- MoO2Cl2 on a fluorinated rutile GeO2(110) slab with 5.6 terminal and 5.6 bridging F per square nanometre, coverage 0.93 per nm², reacted: MoO2FCl2 (with F from the surface, on Ge): HSE06-D3//r2SCAN+rVV10 (remark: not checked against measurements; depends on the slab's thickness; other products may be lower) reactive adsorption energy from the gas (negative if exothermic) -0.63 eV
- O3 on the (101) surface of α-cristobalite SiO2 carrying 4.9 Si–H groups per nm², coverage 0.61 per nm², reacted: split into OH (with H from the surface, on Si) and O2H (with H from the surface, on Si), 1 O-O bond opened: HSE06-D3//r2SCAN+rVV10 (remark: not checked against measurements; other products may be lower) reactive adsorption energy from the gas (negative if exothermic) -7.97 eV
- SiMe3Cl adsorbed on bare tetragonal SrTiO3(001), TiO2-ended, coverage 0.83 per nm², reacted: split into SiC3H9 (on O and Ti) and Cl (on Ti), 1 Si-Cl bond opened: rev-vdW-DF2//r2SCAN+rVV10 (remark: not checked against measurements; the real surface's reconstruction is left out; other products may be lower) reactive adsorption energy from the gas (negative if exothermic) -1.79 eV
- acetic acid adsorbed on bare β-Si3N4(10-10), coverage 0.76 per nm², reacted: split into C2H3O2 (on Si) and H (on N), 1 O-H bond opened: HSE06-D3//r2SCAN+rVV10 (remark: not checked against measurements; other products may be lower) reactive adsorption energy from the gas (negative if exothermic) -5.65 eV
- ZrCl4 adsorbed on GaN(10-10), with one F on each top Ga and one H on each top N, coverage 1.01 per nm², reacted: ZrFCl4 (with F from the surface, on F and Ga): ωB97M-V//r2SCAN+rVV10 (remark: not checked against measurements; other products may be lower) reactive adsorption energy from the gas (negative if exothermic) -1.83 eV
- hexafluoroacetylacetone (enol) adsorbed on bare monoclinic HfO2(001), coverage 0.95 per nm², reacted: split into C5HO2F6 (on Hf and O) and H (on O), 1 O-H bond opened: HSE06-D3//r2SCAN+rVV10 (remark: not checked against measurements; the surface is metastable, as it has a lower form; other products may be lower) reactive adsorption energy from the gas (negative if exothermic) -4.34 eV
- TMGa adsorbed on the clean Nb(110) surface, coverage 0.81 per nm², reacted: split into GaCH3 (on Nb) and 2 × CH3 (on Nb), 2 Ga-C bonds opened: vdW-DF2 (remark: the same calculation in r2SCAN+rVV10 missed its lab check; other products may be lower) reactive adsorption energy from the gas (negative if exothermic) -2.17 eV
- WCl5 adsorbed on fluorinated β-Ga2O3(010) with 2.9 terminal and 8.7 bridging F per nm², coverage 0.73 per nm², reacted: split into WCl4 (on F and Ga) and Cl (on Ga), 1 W-Cl bond opened: HSE06-D3//r2SCAN+rVV10 (remark: not checked against measurements; the surface is metastable, as it has a lower form; other products may be lower) reactive adsorption energy from the gas (negative if exothermic) -2.54 eV
- acetic acid adsorbed on bare Ge(111), with adatoms and rest atoms (2×2), coverage 0.60 per nm², reacted: 1 of its O on 1 Ge, 1 of its C on 1 Ge, inserted into a surface bond, and in the surface 1 Ge-Ge bond opened: RPBE-D3//r2SCAN+rVV10 (remark: the same calculation in r2SCAN+rVV10 missed its lab check; other products may be lower) reactive adsorption energy from the gas (negative if exothermic) -0.04 eV